First-principles data

HSE06 gives the yttrium–lanthanum complex (Y_Hf–La_Hf) in polar orthorhombic hafnium dioxide in Pca21 (remark: the host may rearrange around La_Hf–Y_Hf(+1); the host may rearrange around La_Hf(+1)) an E_bind ((La_Hf-Y_Hf)[+1] formed from La_Hf[+1] + Y_Hf[0], > 0 is attractive) of 0.71 eV.

r2SCAN predicts that C on Si's site next to O on N's site in β-Si3N4 in P63/m has an E_bind ((C_Si-O_N)[+1] formed from C_Si[0] + O_N[+1], > 0 is attractive) of 1.83 eV.

PBE0 gives the vacancy–silicon complex (Vac_Y–Si_Y) in cubic yttrium(III) oxide an E_bind ((Si_Y-Vac_Y)[-2] formed from Si_Y[+1] + Vac_Y[-3], > 0 is attractive) of 1.40 eV.

HSE06 gives the fluorine–hafnium complex (F_i–Hf_Zr) in m-zirconium oxide (remark: Hf_Zr–F_i(+1) can rearrange into a lower defect; Hf_Zr–F_i can rearrange into a lower defect; F_i(+1) can rearrange into a lower defect; F_i can rearrange into a lower defect) an E_bind (Fermi level at the host's own trapped hole's level, > 0 is attractive) of 0.01 eV.

HSE06 gives the indium–aluminum complex (In_Ga–Al_Ga) in β-gallia an E_bind ((Al_Ga-In_Ga)[0] formed from Al_Ga[0] + In_Ga[0], > 0 is attractive) of 0.03 eV.

r2SCAN gives P on Ge's site next to interstitial F in zinc-blende SiGe in F-43m (an ordered alloy) (remark: F_i can rearrange into a lower defect) an E_bind ((P_Ge-F_i)[0] formed from P_Ge[+1] + F_i[-1], > 0 is attractive) of 0.60 eV.

HSE06 predicts that the nitrogen–nitrogen complex (N_O–N_O) in hexagonal lanthanum(III) oxide in P-3m1 (remark: the host may rearrange around N_O(+2); a level of N_O–N_O may be missing) has an E_bind ((N_O-N_O)[+2] formed from N_O[0] + N_O[+2], > 0 is attractive) of 3.44 eV.

HSE06 predicts that the vacancy–vacancy complex (Vac_O–Vac_Hf) in hafnium zirconate (HfZrO4) in Pc (ordered arrangement of the alloy atoms) (remark: v_Hf–v_O(-6) may not be converged; v_Hf can rearrange into a lower defect) has an E_bind ((Vac_Hf-Vac_O)[-6] formed from Vac_Hf[-4] + Vac_O[-2], > 0 is attractive) of -0.42 eV.

HSE06 predicts that the manganese–cadmium complex (Mn_Ga–Cd_Ga) in wurtzite gallium mononitride has an E_bind (EF at the VBM, > 0 is attractive) of 0.70 eV, an E_bind (EF at midgap, > 0 is attractive) of 0.33 eV, an E_bind (EF at the CBM, > 0 is attractive) of -0.48 eV and an E_bind (neutral pair from neutral constituents, > 0 is attractive) of 1.15 eV.

HSE06 gives the oxygen–carbon complex (O_i–C_Al) in corundum (aluminium oxide) an E_bind (EF at midgap, > 0 is attractive) of 3.19 eV and an E_bind (neutral pair from neutral constituents, > 0 is attractive) of 2.76 eV.

HSE06 gives the vacancy–hafnium complex (Vac_Si–Hf_Si) in low quartz (silicon(IV) oxide) (remark: Hf_Si–v_Si(-4) can rearrange into a lower defect; Hf_Si–v_Si(-4) has rearranged away from the named sites; Hf_Si–v_Si(-4) may not be converged; Hf_Si–v_Si can rearrange into a lower defect; v_Si(-4) may not be converged) an E_bind ((Hf_Si-Vac_Si)[-4] formed from Hf_Si[0] + Vac_Si[-4], > 0 is attractive) of 1.60 eV.

PBE0 predicts that the scandium–beryllium complex (Sc_Al–Be_Al) in wurtzite aluminium nitride in P63mc has an E_bind ((Be_Al-Sc_Al)[0] formed from Be_Al[0] + Sc_Al[0], > 0 is attractive) of 0.09 eV and an E_bind ((Be_Al-Sc_Al)[-1] formed from Be_Al[-1] + Sc_Al[0], > 0 is attractive) of 0.10 eV.